{"formula": "trigonal W2Ti2STe7", "sg": "No. 156", "xc": "rev-vdW-DF2", "DOS within ~0.4 eV of EF [states/eV per atom]": 0.493}
{"formula": "monoclinic Co2Pt2NiAl", "sg": "No. 12", "case": "under uniaxial strain of -1.5% in the [001] direction", "xc": "DFT-PBEsol", "magnetization M [μB/atom]": 0.60}
{"formula": "tetragonal ReNi4Pd2Zn", "sg": "No. 115", "xc": "LAK", "DOS within ~0.2 eV of EF [states/eV per atom]": 0.737}
{"formula": "monoclinic VNi2Si", "sg": "No. 11", "xc": "WC", "DOS within ~0.2 eV of EF [states/eV per atom]": 0.703}
{"formula": "Sr2Y2O5", "sg": "P4/mmm", "xc": "MS2", "remark": "doubtful: it includes the strain energy of another functional's geometry", "heat of formation [eV per atom]": -3.17}
{"formula": "monoclinic W3MoSe4Te4", "sg": "No. 6", "case": "+3% equibiaxial strain in (001), other strain components zero", "xc": "r2SCAN+D3(BJ)", "DOS within ~0.4 eV of EF [states/eV per atom]": 0.274, "E_strain [meV/atom]": 25.52, "half-trace of the in-plane stress tensor (compression negative) [GPa]": 5.360}
{"formula": "TaPd2Cu", "sg": "I4/mmm", "xc": "DFT-PBEsol", "lowest zone-center optical phonon frequency (negative if imaginary) [1/cm]": 142.8}
{"formula": "cubic ScHfIrCo", "sg": "No. 216", "xc": "DFT-PBEsol", "bulk modulus K [GPa]": 175}
{"formula": "EuAgSF", "sg": "P4/nmm", "xc": "SevenNet-0 (machine-learned potential)", "cell volume per atom [Å^3/atom]": 19.0}
{"formula": "cubic Cs3NaNb4O12", "sg": "No. 229", "xc": "DFT-r2SCAN", "heat of formation [eV per atom]": -2.57}
{"formula": "C4H3IN2", "sg": "Pnma", "xc": "r2SCAN+D3(BJ)", "effective mass of electrons [mₑ]": 1.03}
{"formula": "orthorhombic Zn5Sc3", "sg": "No. 65", "xc": "DFT-r2SCAN", "heat of formation [eV per atom]": -0.34}
{"formula": "tetragonal MnCu4Cd5", "sg": "No. 123", "xc": "DFT (LDA)", "calculated energy gap [eV]": 0.00}
{"formula": "monoclinic Cd2Sn3O8", "sg": "No. 12", "xc": "DFT-PBEsol", "effective mass of electrons [mₑ]": 0.21}
{"formula": "Ti3NbAl8", "sg": "Cm", "case": "+2% uniaxial strain along [010]", "xc": "BEEF-vdW", "DOS within ~0.4 eV of EF [states/eV per atom]": 0.458}
{"formula": "tetragonal YMnRuGe2", "sg": "No. 119", "xc": "DFT-PBEsol", "a-axis length [Å]": 3.993, "unit-cell parameter c [Å]": 10.55, "density ρ [g/cm^3]": 7.705, "mean NN distance [Å]": 2.560}